Computed values

When the gas-phase reaction SbH2(SH) → SbH + H2S is calculated with ωB97M-V//PBE0-D3(BJ) (remark: not checked against measurements; the products need a change of spin), the one-step enthalpic barrier at 298 K is 168.8 kJ/mol, the G<sub>TS</sub> − G<sub>reactants</sub> at 298 K and 1 bar, single step is 168 kJ/mol, the G<sub>TS</sub> − G<sub>reactants</sub> at 500 K and 1 bar, single step is 167 kJ/mol and the G<sub>TS</sub> − G<sub>reactants</sub> at 700 K and 1 bar, single step is 167 kJ/mol. When MeOH adsorbed on bare α-Al2O3(0001) (coverage 0.73 × 10¹⁴ cm⁻², molecular state) is calculated with ωB97M-V//r²SCAN+rVV10, the adsorbate binding energy E<sub>b</sub> (more negative = stronger binding) is -1.61 eV. When the reaction [C6H6N]* + Hf(MeCp)2Me(OMe) → Me* + [C6H6N]Hf(MeCp)2(OMe) (Hf(MeCp)2Me(OMe) = methoxo(methyl)bis(methylcyclopentadienyl)hafnium) at a full inhibitor layer of aniline (bound by aniline → C6H6N* + ½ H2; 5.4 per nm²), less one molecule per cell, on Cu (111), bare (lateral cell area 1.48 nm², under 10 Pa of gas) is calculated with transition-state theory on optB88-vdW//r²SCAN+rVV10 (remark: not checked against measurements; a higher saddle may lie on the way; a surface atom is drawn up, over an unknown barrier; an inhibitor lifts off the surface, over an unknown barrier; from a constrained structure, not a true saddle; the separated products may be too high; with estimated vibrations), the log10 of the net rate per site in s⁻¹ at 150 °C, ignoring competing reactions is -14.2, the log10 of the net rate per site in s⁻¹ at 250 °C, ignoring competing reactions is -10.9 and the log10 of the net rate per site in s⁻¹ at 350 °C, ignoring competing reactions is -8.8. When Sb incorporated on the Si sublattice where Si-terminated CoSi<sub>2</sub>(111) meets Ru(0001) in a coincidence lattice (areal solute density 1/0.86 nm⁻², commensurate 7:13 surface cells, θ = 5.2°, ε(Ru) = 2%, 2%) is calculated with RPBE (remark: the same calculation in r2SCAN missed its lab check; an idealized interface, with no sites tried inside the Ru; the conductor would break within itself first), the change in ideal work of separation per segregant atom, Rice-Wang thermodynamic model, segregant on the CoSi<sub>2</sub> fracture surface (negative if embrittling) is -1.81 eV. When the reaction Mo* + Hhfac(g) → Mo(hfac)(g) + 0.5 H2(g) at the added Mo atom (originally bonded to 4 Mo) on Mo(110) with an adatom (1.75 nm² cell) is calculated with rev-vdW-DF2//r²SCAN+rVV10 (remark: not checked against measurements), the overall reaction energy per removed atom is 3.54 eV. We ran HSE06//r²SCAN+rVV10 on the reaction H2O(g) → O(surface) + H2(g) on initially bare Ge(100), with buckled dimers (p(2×2)), after adsorbing 3.1 O per nm² (1.28 nm² cell) (remark: r2SCAN+rVV10 missed its lab check on metals; a rebuilt layer, which a real surface needn't reach) and found that its mean differential reaction energy over the range from zero to this coverage is 0.18 eV. When the etch step (*N)2(*NH)SiF + COF2(g) → (*N)2SiF2 + *NH(COF) (COF2 breaking the Si-N back bond (to *NH)) on β-phase Si<sub>3</sub>N<sub>4</sub>(0001) with mixed surface termination, 6.0 NH<sub>2</sub> plus 6.0 NH per nm² (simulation cell with a 1.50 nm² cross-section parallel to the surface) is calculated with transition-state theory on r²SCAN+rVV10 (remark: this method missed its lab check on barriers), the base-10 logarithm of the forward rate per unoccupied site in s⁻¹, from the gas at 1 Torr, 25 °C is -35.9, the base-10 logarithm of the forward rate per unoccupied site in s⁻¹, from the gas at 1 Torr, 250 °C is -20.6, the base-10 logarithm of the forward rate per unoccupied site in s⁻¹, from the gas at 1 Torr, 600 °C is -12.3, the log10 of the rate constant (s⁻¹) from the adsorbed state at 25 °C is -30.6, the log10 of the rate constant (s⁻¹) from the adsorbed state at 250 °C is -13.1 and the log10 of the rate constant (s⁻¹) from the adsorbed state at 600 °C is -3.8. When gaseous PH (name: phosphorus monohydride) is calculated with B2GP-PLYP-D3(BJ)//ωB97X-D3(BJ) (remark: not checked against measurements), the vertical IP is 10.06 eV, the adiabatic IE is 10.06 eV, the vertical EA is 0.89 eV, the adiabatic electron affinity EA_ad is 0.90 eV and the negative-ion vertical detachment energy is 0.90 eV. When the reaction Ru(tmm)(CO)3 → Ru(tmm)(CO)2* + CO (Ru(tmm)(CO)3 = tricarbonyl(trimethylenemethane)ruthenium) at a full inhibitor layer of trimethoxy(propyl)silane (bound by Si(nPr)(OMe)3 + H* → SiC5H13O2* + CH4O; 1.6 per nm²) on a-Ta<sub>2</sub>O<sub>5</sub> (4.7 OH/nm²) (cell footprint 1.27 nm²) is calculated with r²SCAN+rVV10 (remark: not checked against measurements; an unconfirmed saddle; one patch of a glass that a learned potential made; the slab has a lower form), the apparent activation energy relative to the separated reactants is 1.01 eV, the barrier height measured from the adsorbed state is 1.71 eV and the E<sub>TS</sub>(inhibited) − E<sub>TS</sub>(uninhibited), each at its best site is 0.32 eV. When the reaction Ru(chd)(CO)3* → Ru(CO)3* + chd* on Ru/Si-terminated CsCl-type RuSi(110) (chd: 1,3-cyclohexadiene) is calculated with r²SCAN+rVV10//rev-vdW-DF2 (remark: the same calculation in rev-vdW-DF2 missed its lab check; the path may rise further; only an estimate, as no saddle converged), the activation barrier relative to the adsorbed reactant is 0.15 eV and the transition-state energy referenced to the vapor-phase reactant is -0.61 eV. We ran PBE0-D3(BJ)//ωB97X-D3(BJ) on the gas-phase dissociative ionization e⁻ + InMe2(OH) → InMe2 + OH⁺ + 2 e⁻ (remark: not checked against measurements) and found that its thermodynamic threshold (T = 0 K) is 16.79 eV. When Zn substituting for Ni at the Σ5 (310)[001] symmetric tilt grain boundary in CsCl-type NiAl (substituting for Ni 2.0 Å from the boundary plane, one solute atom per 0.78 nm²) is calculated with DFT (r2SCAN) (remark: not checked against measurements), the energy change on moving the solute from a substitutional site in bulk NiAl to the segregation site is -0.22 eV.